DFT results

amorphous SiO2 with one OH group to six Si (modelled as Si36O75H6), reaction Si-OH + H2 → Si-H + H2O of one molecule with one Si-OH bond, at one 1.62 Å bond picked for a low transition state, with the attacked Si bonded to 4 O, and the leaving O to 1 H and 1 Si at an angle of 114° to the bond by r2SCAN on r2SCAN+rVV10 geometries (remark: not checked against measurements; the glass is a bond-switching model) => relative energy ΔE of the reactant complex (free gas + empty glass = 0) -0.04 eV
MgCuSn (F-43m) by LAK (remark: not checked against measurements) => resistivity–mean free path product, constant-λ approximation 10.7 ×10⁻¹⁶ Ω m²
α-quartz SiO2 (P3221), interstitial B, charge -1, C1 symmetry, local vibrational mode: the 2nd highest of 2, an asymmetric Si-B-Si stretch, in a phonon gap by RPBE at r2SCAN's lattice (remark: its lab check passed, but had no case like this) => harmonic frequency 925 cm^-1
Si at the Σ5 (310)[001] symmetric tilt grain boundary in fcc Al, one solute atom per 1.01 nm² by r2SCAN (remark: only its sign was checked against measurements) => ΔW_sep per solute atom (Rice-Wang), as-cleaved solute site, negative for embrittlement -0.24 eV, work of separation with solute minus that without, per area (solute not moved to another surface site after cleavage) -0.04 J/m2
gaseous [MgBr2]2 by PBE0-D3(BJ) => smallest Mg-Br interatomic distance, central atom to ligand 2.323 angstrom, d_max(Mg-Br), center to ligand 2.501 angstrom, intrinsic atomic orbital partial charge on the central magnesium 1.50 e, q(Mg) of the central atom from Bader analysis 1.68 e, d(M···M), M = central atom 3.341 angstrom
GaN (P63mc), Ge replacing Ga at a screw-type threading dislocation with a c-type Burgers vector, Burgers vector b = [0001], ξ ∥ [0001], most stable core structure found, defect spacing of 10.4 Å along the dislocation line by HSE06 on r2SCAN geometries (remark: not checked against measurements) => equilibrium charge state q at the dislocation core for E_F = E_VBM + E_g/2 1 e, stable q (bulk site, E_F − E_V = E_g/2) 1 e, (+1/-1) transition level above the bulk valence band maximum for the defect at the dislocation core 2.80 eV
wurtzite Al0.75Sc0.25N with Lu on 2.08% of the cation sites, stress-free, one quasi-random Al35Sc12LuN48 cell, uniform polarization reversal through the layered hexagonal structure by LDA (remark: the same calculation in r2SCAN+rVV10 missed its lab check; real films switch at far lower fields) => intrinsic coercive field from the maximum slope of the switching path, forward 12.9 MV/cm, intrinsic coercive field from the maximum slope of the switching path, backward 12.3 MV/cm
gaseous NiO by PBE0-D3(BJ) => energy of the broken-symmetry singlet relative to the triplet 40.7 kJ/mol